Simulation summary

compound, space group, case, theory, remark, calculated band gap [eV]
C34H16, P21/c, -2.25% biaxial strain in the (001) plane, HSE06+D3, -, 1.96
orthorhombic B4CoCu3Fe4, "Amm2, #38", -, PBEsol+DMFT, -, 0.00
Ag2HgGeSe2Te2, P1, -, evGW@r²SCAN, doubtful, 0.81
B2Al4P3Sb3, P-4m2, -, N12-SX, -, 0.43
Lu3PbC, Pm-3m, -, r²SCAN, -, 0.00
monoclinic CdGeI4, "C2/m, #12", -, HSE06, -, 2.68
tetragonal ordered Hf0.75Ti0.25Fe, "P4/mmm, #123", -, PBEsol+DMFT, -, 0.00
orthorhombic CoHf3O, "Cmcm, #63", -, PBEsol+DMFT, -, 0.00